First-principles data

Co2Pd5Cu in I4/mmm
functional: GAM
cell volume per atom: 14.6 Å3/atom

LuGaO$_{3}$ in P2/m
functional: SevenNet-0+D3(BJ) (machine-learned potential)
cell volume per atom: 17.7 Å3/atom

Y2C3N6 in C2/m, +2% uniaxial strain along [010]
functional: HSE06 hybrid DFT
cell volume per atom: 12.9 Å3/atom

CrB-type ScSi in Cmcm, at 4 GPa
functional: MS1
cell volume per atom: 17.7 Å3/atom